Simulation summary

Calculations on the Au_Ta defect in B-tantalum pentoxide in C2/c with HSE06 yield a transition level above valence band (-2/-3) of 3.15 eV, a transition level below conduction band (-2/-3) of 1.55 eV, a transition level above valence band (-3/-4) of 3.32 eV and a transition level below conduction band (-3/-4) of 1.39 eV.
With r2SCAN, we obtain for the (110) surface of Hf4FeCo in I422 (ending in half a plane of Hf over Hf) an outer atoms move out from slab middle (Hf) of -0.30 Å.
With r2SCAN with HSE06 band edges, we obtain for the O_i defect in perovskite calcium titanate in Pnma (growth conditions giving the lowest defect formation energy) (remark: By its imaginary polar vibration the perfect crystal would distort at 0 K, and these numbers are for the undistorted form) a formation energy with Fermi level in mid gap of 2.87 eV.
Calculations on the (01-12) surface of CoSn(BO3)2 in R-3 (ending in half a plane of B2O2 over 2 O) with r2SCAN+U yield a tensile surface stress averaged over directions of 1.3 N/m.
Calculations on a (102)-oriented surface of intermetallic LaPdGa6 in P4/mmm (top layer Ga, then Ga and Ga) with r2SCAN yield a surface energy of 0.9 J/m².
With r2SCAN with HSE06 band edges, we obtain for Zr vacancy in ZrO2 in P42/nmc a unpaired electrons (charge +4) of 0.00, a unpaired electrons (charge +2) of 0.00, a unpaired electrons (charge +1) of 1 and a unpaired electrons (charge -4) of 0.00.
Calculations on a (110)-oriented surface of BeGeN2 in I-42d (top layer BeGeN2, then BeGeN2) with r2SCAN yield a surface energy of 2.3 J/m².
Calculations on a (101)-oriented surface of yttrium chromium silicide YCr2Si2 in I4/mmm (top layer a half-occupied layer of Y, then Cr) with r2SCAN yield a surface energy of 2.0 J/m².
Calculations on the Li_Ge defect in orthorhombic germanium monosulfide in Pnma with HSE06 yield a transition level above valence band (0/-1) of 0.05 eV and a transition level below conduction band (0/-1) of 1.64 eV.
Calculations on a (010)-oriented surface of Mo2Ni3O11Se in P-1 (top layer Ni3O8, then 2 Mo) with r2SCAN+U yield a tensile surface stress averaged over directions of 2.8 N/m.
With r2SCAN+rVV10 with HSE06 band edges, we obtain for the V_S defect in GePdS2Se in C2/m (Wyckoff position 4i (0.13, 0, 0.96)) a transition level above valence band (+2/0) of 0.42 eV, a transition level below conduction band (+2/0) of 1.62 eV, a transition level above valence band (0/-1) of 1.29 eV, a transition level below conduction band (0/-1) of 0.75 eV, a transition level above valence band (-1/-2) of 1.75 eV and a transition level below conduction band (-1/-2) of 0.30 eV.
With r2SCAN, we obtain for a (110)-oriented surface of O3SZn4 in I-42m (top layer Zn, then 2 O, from the bulk band edges) an ionization potential of 5.7 eV.